Calculated properties

Task: estimate the HSE06 hybrid DFT result for a Ca atom occupying a Zr lattice site (Ca_Zr) in baddeleyite (zirconium dioxide) (remark: the host may rearrange around Ca_Zr(0); shallow levels aren't counted).
Answer: highest stable charge state q_max 0 e

Q: What does r2SCAN meta-GGA give for the (110) surface of Zn3(BO3)2 (space group P-1) (ending in ZnO over ZnO2)?
A: The shift of the outer Zn atoms toward the vacuum, relative to the slab midplane is -0.38 angstrom and the shift of the outer O atoms toward the vacuum, relative to the slab midplane is -0.02 angstrom.